Computed values

CdPb2Se2Te [Immm], (010) facet, film 9.1 angstroms in thickness | MS-B86bl | conduction band minimum below the vacuum level: 3.80 eV
1T-palladium diselenide, ultrathin sheet, 1 ML | BEEF-vdW | conduction band minimum below the vacuum level: 5.05 eV [measured: PdSe2 (Pbca): electron affinity = 4.35 eV (nanostructure, 10.5 nm thick nanosheet)]
ZrCuNaTe3 [Pnma], (100) facet, film 22.1 angstroms in thickness | HISS | conduction band minimum below the vacuum level: 3.36 eV
RbNiBr3 (rubidium nickel tribromide) [P63/mmc], (10-10) facet, film 6.3 angstroms in thickness | PBEsol+SOC (remark: not the ground state) | conduction band minimum below the vacuum level: 4.19 eV
NaPbIrH6 [F-43m], (110) surface, 10.4 Å film | SCAN | conduction band minimum below the vacuum level: 2.68 eV
ordered GaP0.2As0.6Sb0.2 [Imm2], (010) facet, film 4.0 angstroms in thickness | GGA-PBEsol | conduction band minimum below the vacuum level: 3.87 eV
NiPtSr2O6 [R-3], (11-20) facet, film 8.3 angstroms in thickness | HSEsol (remark: doubtful) | conduction band minimum below the vacuum level: 6.11 eV
CuSbTe [Pnma], (110) facet, film 8.2 angstroms in thickness | SCAN+rVV10 | conduction band minimum below the vacuum level: 4.35 eV
MgGeN2 [I-42d], (110) surface, 10.0 Å film | GGA-PBEsol | conduction band minimum below the vacuum level: 3.55 eV
PtY2Te [R3m], (11-20) facet, film 6.2 angstroms in thickness | r²SCAN | conduction band minimum below the vacuum level: 3.28 eV
Ga2InP2Sb [Cm], (010) facet, film 6.2 angstroms in thickness | sX-LDA | conduction band minimum below the vacuum level: 4.84 eV
YScCSe [R3m], (11-20) surface, 5.4 Å film | GGA-PBEsol | conduction band minimum below the vacuum level: 3.01 eV
SrLi2Na2P2 [R-3m], (11-20) facet, film 4.4 angstroms in thickness | r²SCAN | conduction band minimum below the vacuum level: 2.07 eV
InSbSe3 [P3m1], ultrathin sheet, 3-layer | N12-SX (remark: doubtful) | conduction band minimum below the vacuum level: 4.08 eV
ordered YOBr0.5I0.5 [P4mm], ultrathin sheet, 2-layer | rVV10 | conduction band minimum below the vacuum level: 3.10 eV
Cu2BaSb2Se6 [P-1], (010) facet, film 13.6 angstroms in thickness | HSE | conduction band minimum below the vacuum level: 4.56 eV
CaSn2Te3 [Immm], (010) surface, 9.4 Å film | r2SCAN+SOC | conduction band minimum below the vacuum level: 3.53 eV
CuBaPS4 [I-4], (100) facet, film 13.5 angstroms in thickness | r²SCAN | conduction band minimum below the vacuum level: 2.58 eV
SnMgK2Te4 [I-42m], (100) facet, film 17.1 angstroms in thickness | r²SCAN | conduction band minimum below the vacuum level: 4.26 eV
PbLa2I2 [R-3m], ultrathin sheet, 2-layer | HSE06+D3 | conduction band minimum below the vacuum level: 3.99 eV
PtMn3S8 [R-3m], ultrathin sheet, 1 ML | LDA | conduction band minimum below the vacuum level: 5.99 eV
Cs2LiFeCl6, (110) film, about 14 Å thick, with F for the outermost Cl | HSE | conduction band minimum below the vacuum level: 4.43 eV
ordered PtS0.5Se1.5, ultrathin sheet | BEEF-vdW (remark: doubtful) | conduction band minimum below the vacuum level: 4.82 eV
Si2CSn [Fmm2], (100) surface, 12.8 Å film | r²SCAN | conduction band minimum below the vacuum level: 4.11 eV